Q: What does r2SCAN-D4//ωB97X-D3(BJ) give for the gas-phase dissociative ionization e⁻ + nBuOH → nBu⁺ (rearranged) + OH + 2 e⁻ (parent molecule: 1-butanol)?
A: The thermodynamic threshold energy at 0 K is 10.78 eV.

Q: What does B2GP-PLYP-D3(BJ)//ωB97X-D3(BJ) give for the gas-phase dissociative electron attachment e⁻ + PH2(NEt2) → PH(NEt2)⁻ + H (remark: not checked against measurements)?
A: The thermodynamic threshold energy at 0 K is 2.35 eV.

Q: What does r2SCAN-D4//ωB97X-D3(BJ) give for the gas-phase dissociative ionization e⁻ + Rh(acac)(CO) → Rh(CO)⁺ + acac + 2 e⁻ (acac: acetylacetonato) (remark: not checked against measurements)?
A: The thermodynamic threshold energy at 0 K is 11.63 eV.

Q: What does CCSD(T)//ωB97X-D3(BJ) give for the gas-phase dissociative ionization e⁻ + AlMe(OEt) → AlMe + OEt⁺ (rearranged) + 2 e⁻ (remark: not checked against measurements)?
A: The thermodynamic threshold energy at 0 K is 9.68 eV.

Q: What does r2SCAN-D4//ωB97X-D3(BJ) give for the gas-phase dissociative ionization e⁻ + NbO(OMe) → NbO + OCH3⁺ (rearranged) + 2 e⁻ (remark: not checked against measurements)?
A: The thermodynamic threshold energy at 0 K is 11.52 eV.

Q: What does PBE0-D3(BJ)//ωB97X-D3(BJ) give for dissociative electron ionisation of an isolated MoBr2(CO)2 molecule giving neutral MoBr(CO)2, Br⁺ and 2 outgoing electrons (remark: not checked against measurements; a ground state's spin is unsure)?
A: The thermodynamic threshold energy at 0 K is 15.23 eV.

Task: estimate the B2GP-PLYP-D3(BJ)//ωB97X-D3(BJ) result for the gas-phase dissociative electron attachment e⁻ + Rh(MeCp)(cod) → Rh(cod)⁻ + MeCp (cod: 1,5-cyclooctadiene) (remark: not checked against measurements; a ground state's spin is unsure).
Answer: thermodynamic threshold energy at 0 K 4.01 eV

Q: What does PBE0-D3(BJ)//ωB97X-D3(BJ) give for the gas-phase dissociative ionization e⁻ + CuCl(C2Me2) → CuCl + MeC≡CMe⁺ + 2 e⁻ (C2Me2: 2-butyne) (remark: not checked against measurements)?
A: The thermodynamic threshold energy at 0 K is 10.93 eV.

Task: estimate the PBE0-D3(BJ)//ωB97X-D3(BJ) result for the gas-phase dissociative electron attachment e⁻ + Si(nPr)F3 → Si(nPr)F2 + F⁻ (remark: not checked against measurements).
Answer: thermodynamic threshold energy at 0 K 3.56 eV

Task: estimate the B2GP-PLYP-D3(BJ)//ωB97X-D3(BJ) result for the gas-phase dissociative ionization e⁻ + GeMe(NH2) → GeMe⁺ + NH2 + 2 e⁻ (remark: not checked against measurements).
Answer: thermodynamic threshold energy at 0 K 10.73 eV

Q: What does B2GP-PLYP-D3(BJ)//ωB97X-D3(BJ) give for the electron-attachment-induced fragmentation of vapor-phase HfI3 into HfI2⁻ and neutral I (remark: not checked against measurements; includes a large, rough spin-orbit shift)?
A: The thermodynamic threshold energy at 0 K is 2.30 eV.

Task: estimate the CCSD(T)//ωB97X-D3(BJ) result for the gas-phase dissociative ionization e⁻ + GeH2(OMe) → GeH(OMe) + H⁺ + 2 e⁻ (remark: not checked against measurements).
Answer: thermodynamic threshold energy at 0 K 15.35 eV

Task: estimate the PBE0-D3(BJ)//ωB97X-D3(BJ) result for the gas-phase dissociative ionization e⁻ + AsHEt → AsH⁺ + C2H5 + 2 e⁻ (remark: not checked against measurements).
Answer: thermodynamic threshold energy at 0 K 12.00 eV

Q: What does PBE0-D3(BJ)//ωB97X-D3(BJ) give for the gas-phase ion-pair process e⁻ + Al(CF3)Cl → AlCl⁺ + CF3⁻ + e⁻ (remark: not checked against measurements)?
A: The thermodynamic threshold energy at 0 K is 8.93 eV.

Task: estimate the CCSD(T)//ωB97X-D3(BJ) result for dissociative electron attachment to gas-phase SnHI2 yielding H⁻ and SnI2 (remark: not checked against measurements).
Answer: thermodynamic threshold energy at 0 K 0.47 eV

Q: What does B2GP-PLYP-D3(BJ)//ωB97X-D3(BJ) give for the gas-phase ion-pair formation e⁻ + SiHEt2 → SiHEt⁻ + C2H5⁺ + e⁻ (remark: not checked against measurements)?
A: The thermodynamic threshold energy at 0 K is 9.91 eV.

Task: estimate the B2GP-PLYP-D3(BJ)//ωB97X-D3(BJ) result for the gas-phase dissociative ionization e⁻ + MoO2Cl2(py) → MoO2Cl2 + pyridine⁺ + 2 e⁻ (py: pyridine) (remark: not checked against measurements).
Answer: thermodynamic threshold energy at 0 K 10.01 eV

Q: What does PBE0-D3(BJ)//ωB97X-D3(BJ) give for the reaction WO2Cl(g) + e⁻ → WOCl⁺(g) + O⁻(g) + e⁻ (remark: not checked against measurements)?
A: The thermodynamic threshold energy at 0 K is 14.09 eV.

Q: What does r2SCAN-D4//ωB97X-D3(BJ) give for the gas-phase dissociative ionization e⁻ + MePO3H2 → CH3PO2OH + H⁺ + 2 e⁻ (parent molecule: methylphosphonic acid) (remark: not checked against measurements)?
A: The thermodynamic threshold energy at 0 K is 18.03 eV.

Q: What does B2GP-PLYP-D3(BJ)//ωB97X-D3(BJ) give for the gas-phase dissociative ionization e⁻ + SnMe3(CH2tBu) → SnMe2(CH2tBu)⁺ + CH3 + 2 e⁻ (remark: not checked against measurements)?
A: The thermodynamic threshold energy at 0 K is 8.92 eV.

Task: estimate the B2GP-PLYP-D3(BJ)//ωB97X-D3(BJ) result for the gas-phase ion-pair formation e⁻ + Mo(NtBu)2(NMe2)2 → Mo(NtBu)(NMe2)2⁻ + NtBu⁺ (rearranged) + e⁻ (remark: not checked against measurements; the double hybrid and the other functionals disagree).
Answer: thermodynamic threshold energy at 0 K 10.90 eV

Q: What does CCSD(T)//ωB97X-D3(BJ) give for the gas-phase dissociative ionization e⁻ + InEt2 → InEt + C2H5⁺ + 2 e⁻ (remark: not checked against measurements)?
A: The thermodynamic threshold energy at 0 K is 8.98 eV.

Task: estimate the PBE0-D3(BJ)//ωB97X-D3(BJ) result for the gas-phase ion-pair formation e⁻ + InMe2(O2CH) → InMe2⁺ + O2CH⁻ + e⁻ (remark: not checked against measurements).
Answer: thermodynamic threshold energy at 0 K 6.94 eV

Task: estimate the r2SCAN-D4//ωB97X-D3(BJ) result for the gas-phase dissociative ionization e⁻ + SiMeI → SiMe + I⁺ + 2 e⁻ (remark: not checked against measurements).
Answer: thermodynamic threshold energy at 0 K 13.46 eV